DFT results

Q: What does DFT (r2SCAN) give for brittle cleavage along a (111) sheet of Ge solutes occupying Si lattice sites in silicon (No. 227) (7.8 Ge per nm² or 1 per primitive cell of the plane, neutral cell, cut between atomic planes 2.36 Å apart)?
A: The tensile stress across the cleavage plane when rigidly opened by 0.25 Å is 16.0 GPa, the tensile stress across the cleavage plane when rigidly opened by 0.45 Å is 20.2 GPa, the tensile stress across the cleavage plane when rigidly opened by 0.6 Å is 20.8 GPa, the tensile stress across the cleavage plane when rigidly opened by 0.65 Å is 20.8 GPa, the tensile stress across the cleavage plane when rigidly opened by 0.9 Å is 19.3 GPa and the tensile stress across the cleavage plane when rigidly opened by 1.4 Å is 12.5 GPa.

Q: What does DFT (r2SCAN) give for brittle cleavage along a (0001) sheet of Nb solutes occupying Ru lattice sites in ruthenium metal (No. 194) (3.95 Nb per nm² or 1 per 4 primitive cells of the plane, neutral cell, cut between atomic planes 2.13 Å apart)?
A: The tensile stress across the cleavage plane when rigidly opened by 0.25 Å is 30.6 GPa, the tensile stress across the cleavage plane when rigidly opened by 0.45 Å is 37.5 GPa, the tensile stress across the cleavage plane when rigidly opened by 0.55 Å is 38.1 GPa, the tensile stress across the cleavage plane when rigidly opened by 0.65 Å is 37.7 GPa, the tensile stress across the cleavage plane when rigidly opened by 0.9 Å is 33.7 GPa and the tensile stress across the cleavage plane when rigidly opened by 1.4 Å is 21.8 GPa.